Task: estimate the transition-state theory on rev-vdW-DF2//r2SCAN+rVV10 (no better than guessing on published processes) result for the initial uptake of (cyclopentadienyl)tris(dimethylamido)hafnium after the inhibitor butanoic acid (100 Pa; a layer with a one-molecule gap in each cell wherever it stays) on bare Ru(0001) versus amorphous HfO2 with 6.7 OH per nm² (precursor at 10 Pa) (remark: this method missed its lab check on sticking probabilities; first steps on ideal surfaces, not a film's selectivity; one patch of a glass that a learned potential made; this approach missed its lab check on selectivity; uptake on HfO2 is rough; uptake on Ru(0001) may be too low).
Answer: log10 uptake rate on Ru(0001) minus log10 uptake rate on HfO₂ at 150 °C -46.1